Computed values

At the SevenNet-l3i5 (machine-learned potential) level, Pd₅Li (space group No. 65) shows a lowest Γ-point phonon frequency excluding acoustic modes (imaginary reported as negative) of 109.6 cm^-1.

According to DFT (PBEsol), InGaSTe (space group Pmn21) has a polycrystalline shear wave velocity of 1.861 km/s and a θD from the mean sound velocity of 207.4 K.

At the AM05 level, AgNi2Cu3 (space group P6/mmm) shows a density of states within about 0.2 eV of the Fermi energy of 0.636 states/eV per atom.

At the HSE06 hybrid DFT level, TlCdInI₆ (space group No. 149) shows an E_form of -0.7 eV atom⁻¹.